Compound & Symmetry & System & Method & Remark & Result & observed \\
\hline
Hf₃O₃N₂ & Cm & oxygen-on-nitrogen antisite defect (O_N), lattice site 2a (0.82 0 0.06), growth environment most favourable for its incorporation & r²SCAN with HSE06 band edges & - & defect formation energy of the +1 charge state for E_F at the valence band edge -2.87 eV; defect formation energy of the -1 charge state for E_F at the valence band edge 5.84 eV & - \\
BiHgO2Br & P21/m & - & r²SCAN+rVV10 & - & Hg quadrupolar coupling magnitude 202 MHz; highest NQR transition frequency for Hg 102 MHz & - \\
zincblende beryllium polonide & - & - & r2SCAN & signs depend on the cell's orientation & d14 (SHG) 5.09 pm/V & - \\
K₂OsN₃O₅Cl₃ & P2₁/m & - & r2SCAN & - & principal component of the electric field gradient at the osmium site -4.85 ×10²¹ V/m²; EFG asymmetry parameter η at the Os site 0.00; Os quadrupolar coupling magnitude 101 MHz; highest NQR transition frequency for Os 50.5 MHz & - \\
Nb₂Se₉ & P-1 & - & r²SCAN + SOC & The undoped crystal's own electrons and holes change the coefficient by 10 μV/K or more up to 10¹⁸ per cm³ at 600 K and up to 10¹⁹ at 900 K, and the second set's often at heavier doping and lower temperature too. Those values, of which some even have their sign reversed, hang on the gap, and on giving electrons and holes the same relaxation time. r2SCAN usually makes a gap too narrow. HSE06 gives these bands a gap of 1.48 eV & 600 K undoped thermopower along the axis of second-highest σ 6 μV K⁻¹; 900 K undoped thermopower along the axis of second-highest σ 16 μV K⁻¹ & - \\
anatase titania & I4₁/amd & niobium substitutional on titanium (Nb_Ti) & r²SCAN with HSE06 band edges & further charges may be stable & (+1/0) donor level above the valence band 3.63 eV & TiO2 (phase not stated): defect level below the conduction band = 0.05 eV (for Nb, donor, approximate ionization energy) \\
lead aluminate (PbAl₂O₄) & Ama2 & - & r2SCAN & - & single-axis rms displacement u_rms (Pb, 298 K) 0.097 Å; single-axis rms displacement u_rms (Al, 298 K) 0.076 Å; single-axis rms displacement u_rms (O, 298 K) 0.101 Å & - \\
TlV3O6(SeO3)2 & P63 & - & r²SCAN+rVV10 & - & single-axis rms displacement u_rms (Tl, 0 K) 0.053 Å; single-axis rms displacement u_rms (V, 0 K) 0.040 Å; single-axis rms displacement u_rms (Se, 0 K) 0.039 Å; single-axis rms displacement u_rms (O, 0 K) 0.060 Å & - \\
Ga₂Cu₂PtLa & Cmmm & - & r2SCAN & - & EFG asymmetry parameter η at the Cu site 0.25 & - \\
monolayer ZrNBr stacked on monolayer BiClTe & - & - & HSE06 with a spin-orbit shift & - & calculated E_g(bottom layer) 1.337 eV; calculated E_g(top layer) 2.579 eV & - \\
BaAu₂S₄O₁₆ & C2/m & for T = 300 K & r2SCAN & - & lattice contribution to the thermal conductivity along a within one grain of size 100 nm 0.59 W/mK; intragrain lattice thermal conductivity along b for a grain size of 100 nm 2.9 W/mK; κ_L along c in a single 100 nm grain 0.96 W/mK & - \\
Ga₄NiCo₂Mn & R-3m & - & r2SCAN & - & magnetic ordering (Curie) temperature 386 K; magnon bandwidth 552 meV; spin stiffness D 298 meV Å²; micromagnetic exchange constant 6.8 pJ/m & - \\
Pt₅Co & C2/m & - & r²SCAN + SOC & - & MAE density 4.56 MJ/m³; magnetocrystalline anisotropy (MCA) 2.5 meV per magnetic atom; anisotropy field 24 T; magnetic hardness parameter √(K/(μ₀M_s²)) 5.04; theoretical maximum energy product 45 kJ/m³ & - \\
AlPdRuMn & F-43m & - & r²SCAN + SOC & - & Al orbital moment for magnetization along [110] -0.001 Bohr magnetons & - \\
In₄IrRhSc₂ & Amm2 & - & r2SCAN & - & principal component of the electric field gradient at the iridium site 12.2 ×10²¹ V/m²; EFG asymmetry parameter η at the Ir site 0.97; Ir quadrupolar coupling magnitude 241 MHz; highest NQR transition frequency for Ir 138 MHz & - \\
Ba5Au & Cm & - & r2SCAN & - & principal component of the electric field gradient at the gold site 16.5 ×10²¹ V/m²; EFG asymmetry parameter η at the Au site 0.27; Au quadrupolar coupling magnitude 218 MHz; highest NQR transition frequency for Au 110 MHz & - \\
In0.25Ga0.75P0.375Sb0.625/InAs0.5P0.5 on InP(001) & - & - & HSE06 + SOC & - & band offset CBM(second layer) − CBM(first layer) -0.550 eV; calculated E_g(first layer) 0.811 eV & - \\
Nb₁₃CuO₃₃ & C2/m & niobium self-interstitial (Nbᵢ), in the growth limit that most favours this defect & r²SCAN with HSE06 band edges & further charges may be stable; By its imaginary polar vibration the perfect crystal would distort at 0 K, and these numbers are for the undistorted form & defect formation energy of the +5 charge state for E_F at the valence band edge -3.67 eV & - \\
GaInSiF₆ & P3m1 & - & r2SCAN & - & rms vibrational amplitude of fluorine in the c direction at 298 K 0.253 Å; 298 K rms displacement ⟨u_⊥c²⟩^(1/2) of fluorine atoms 0.213 Å & - \\
Zn₄Cu₇Ir & P-1 & - & r2SCAN & - & principal component of the electric field gradient at the iridium site 5.32 ×10²¹ V/m²; EFG asymmetry parameter η at the Ir site 0.69; Ir quadrupolar coupling magnitude 105 MHz; highest NQR transition frequency for Ir 56.4 MHz & - \\
PuScNSe₂ & P4/nmm & - & r2SCAN & - & net magnetic moment μ 0.8 μB/atom & - \\
RuIrPd2 & R3m & - & r2SCAN & - & principal component of the electric field gradient at the iridium site 6.65 ×10²¹ V/m²; EFG asymmetry parameter η at the Ir site 0.00 & - \\
niobia (Nb₂O₅) & P1 & fluorine substitutional on oxygen (F_O), lattice site 1a (0.86 0.31 0.41), growth environment most favourable for its incorporation & r²SCAN with HSE06 band edges & further charges may be stable & defect formation energy of the +1 charge state for E_F at the valence band edge -2.42 eV; defect formation energy of the 0 charge state for E_F at the valence band edge 0.25 eV & - \\
Al₂AuTa & P4/mmm & - & r2SCAN & - & principal component of the electric field gradient at the tantalum site -1.96 ×10²¹ V/m²; EFG asymmetry parameter η at the Ta site 0.00; Ta quadrupolar coupling magnitude 150 MHz; highest NQR transition frequency for Ta 32.1 MHz; principal component of the electric field gradient at the gold site 29.2 ×10²¹ V/m²; EFG asymmetry parameter η at the Au site 0.00 & - \\